Computed values

gaseous Mo(vinyl)F5, name: pentafluoro(vinyl)molybdenum by ωB97M-V without VV10//ωB97X-D3(BJ) => permanent electric dipole moment 3.00 D
YAl3N4 (Cm), Sn on Y's site, an ordered alloy by DFT-r2SCAN => QTAIM charge of the Sn atom with the defect in the +1 charge state 2.00 e